DFT results

| formula | symmetry | functional | result |
|---|---|---|---|
| NbCoAuZn | P4mm | DFT-r2SCAN | plasma energy ħω_p 4.97 eV; rms electron group velocity at EF 5.94 ×10⁵ m/s; interconnect figure of merit ρλ 12.7 ×10⁻¹⁶ Ω m²; minimum plasma frequency 3.63 eV; maximum plasma frequency 5.52 eV; product of resistivity and electron mean free path along the most favourable axis 10.1 ×10⁻¹⁶ Ω m² |
| Pd12InBi3 | P4/mmm | DFT-r2SCAN | plasma energy ħω_p 3.06 eV; rms electron group velocity at EF 3.45 ×10⁵ m/s; interconnect figure of merit ρλ 20.6 ×10⁻¹⁶ Ω m²; minimum plasma frequency 2.29 eV; maximum plasma frequency 3.38 eV; product of resistivity and electron mean free path along the most favourable axis 17.1 ×10⁻¹⁶ Ω m² |
| BaYNiO4 | I4mm | r²SCAN+U | plasma energy ħω_p 1.84 eV; rms electron group velocity at EF 3.38 ×10⁵ m/s; interconnect figure of merit ρλ 53.2 ×10⁻¹⁶ Ω m²; minimum plasma frequency 0.68 eV; maximum plasma frequency 2.20 eV; product of resistivity and electron mean free path along the most favourable axis 37.6 ×10⁻¹⁶ Ω m² |
| Li13In3 | Fd-3m | DFT-r2SCAN | plasma energy ħω_p 2.35 eV; rms electron group velocity at EF 5.31 ×10⁵ m/s; interconnect figure of merit ρλ 51.3 ×10⁻¹⁶ Ω m² |
| Cr4ZnC2P | P-6m2 | DFT-r2SCAN | plasma energy ħω_p 1.69 eV; rms electron group velocity at EF 1.32 ×10⁵ m/s; interconnect figure of merit ρλ 27.5 ×10⁻¹⁶ Ω m²; minimum plasma frequency 0.64 eV; maximum plasma frequency 2.02 eV; product of resistivity and electron mean free path along the most favourable axis 19.2 ×10⁻¹⁶ Ω m² |
| Y2ScCu2 | P4/mbm | DFT-r2SCAN | plasma energy ħω_p 2.48 eV; rms electron group velocity at EF 2.40 ×10⁵ m/s; interconnect figure of merit ρλ 20.9 ×10⁻¹⁶ Ω m²; minimum plasma frequency 2.23 eV; maximum plasma frequency 2.92 eV; product of resistivity and electron mean free path along the most favourable axis 15.7 ×10⁻¹⁶ Ω m² |
| Li4Tl3Sn | I4/mmm | DFT-r2SCAN | plasma energy ħω_p 6.85 eV; rms electron group velocity at EF 12.0 ×10⁵ m/s; interconnect figure of merit ρλ 13.1 ×10⁻¹⁶ Ω m²; minimum plasma frequency 5.99 eV; maximum plasma frequency 8.30 eV; product of resistivity and electron mean free path along the most favourable axis 9.28 ×10⁻¹⁶ Ω m² |
| Hf4ZnIn2 | Cmmm | DFT-r2SCAN | plasma energy ħω_p 3.61 eV; rms electron group velocity at EF 4.29 ×10⁵ m/s; interconnect figure of merit ρλ 17.5 ×10⁻¹⁶ Ω m²; minimum plasma frequency 1.88 eV; maximum plasma frequency 4.62 eV; product of resistivity and electron mean free path along the most favourable axis 10.7 ×10⁻¹⁶ Ω m² |
| V2W2Al | C2/m | DFT-r2SCAN | plasma energy ħω_p 2.85 eV; rms electron group velocity at EF 2.82 ×10⁵ m/s; interconnect figure of merit ρλ 18.8 ×10⁻¹⁶ Ω m²; minimum plasma frequency 2.46 eV; maximum plasma frequency 3.21 eV; product of resistivity and electron mean free path along the most favourable axis 16.3 ×10⁻¹⁶ Ω m² |
| Th4P3S | R-3m | DFT-r2SCAN | plasma energy ħω_p 4.87 eV; rms electron group velocity at EF 6.52 ×10⁵ m/s; interconnect figure of merit ρλ 14.6 ×10⁻¹⁶ Ω m²; minimum plasma frequency 4.85 eV; maximum plasma frequency 4.92 eV; product of resistivity and electron mean free path along the most favourable axis 14.6 ×10⁻¹⁶ Ω m² |
| Mg5Rh6Zn | Immm | DFT-r2SCAN | plasma energy ħω_p 6.26 eV; rms electron group velocity at EF 6.89 ×10⁵ m/s; interconnect figure of merit ρλ 8.90 ×10⁻¹⁶ Ω m²; minimum plasma frequency 6.00 eV; maximum plasma frequency 6.38 eV; product of resistivity and electron mean free path along the most favourable axis 8.48 ×10⁻¹⁶ Ω m² |
| florenskyite (TiFeP) | - | DFT-r2SCAN | plasma energy ħω_p 2.20 eV; rms electron group velocity at EF 2.02 ×10⁵ m/s; interconnect figure of merit ρλ 22.6 ×10⁻¹⁶ Ω m²; minimum plasma frequency 1.91 eV; maximum plasma frequency 2.40 eV; product of resistivity and electron mean free path along the most favourable axis 19.1 ×10⁻¹⁶ Ω m² |
| Yb2Ni3B6 | Cmmm | DFT-r2SCAN | plasma energy ħω_p 1.88 eV; rms electron group velocity at EF 1.14 ×10⁵ m/s; interconnect figure of merit ρλ 21.8 ×10⁻¹⁶ Ω m²; minimum plasma frequency 1.43 eV; maximum plasma frequency 2.27 eV; product of resistivity and electron mean free path along the most favourable axis 18.1 ×10⁻¹⁶ Ω m² |
| ScPd8 | I4/mmm | DFT-r2SCAN | plasma energy ħω_p 5.04 eV; rms electron group velocity at EF 3.62 ×10⁵ m/s; interconnect figure of merit ρλ 9.05 ×10⁻¹⁶ Ω m²; minimum plasma frequency 4.96 eV; maximum plasma frequency 5.20 eV; product of resistivity and electron mean free path along the most favourable axis 8.23 ×10⁻¹⁶ Ω m² |
| La3Ru2B2N3 | I4/mmm | DFT-r2SCAN | plasma energy ħω_p 4.14 eV; rms electron group velocity at EF 5.33 ×10⁵ m/s; interconnect figure of merit ρλ 16.3 ×10⁻¹⁶ Ω m²; minimum plasma frequency 1.19 eV; maximum plasma frequency 5.00 eV; product of resistivity and electron mean free path along the most favourable axis 11.2 ×10⁻¹⁶ Ω m² |
| TiV2Au | Ama2 | DFT-r2SCAN | plasma energy ħω_p 2.31 eV; rms electron group velocity at EF 1.97 ×10⁵ m/s; interconnect figure of merit ρλ 19.7 ×10⁻¹⁶ Ω m²; minimum plasma frequency 2.18 eV; maximum plasma frequency 2.48 eV; product of resistivity and electron mean free path along the most favourable axis 17.5 ×10⁻¹⁶ Ω m² |